DFT (r2SCAN) gives ZrN (space group P63/mmc) (-3% biaxial strain in the (0001) plane) a DOS within ~0.2 eV of E_F of 0.290 states/eV per atom, a strain energy of 42.50 meV atom⁻¹ and an average of the two in-plane principal stresses (tension taken as positive) of -19.08 GPa.

DFT-PBEsol predicts that the zirconium hafnium silicide ZrHfSi2 (space group P21/m) (at the lattice parameters of ZrTiSi2) has a DOS within ~0.2 eV of E_F of 0.238 states/eV per atom.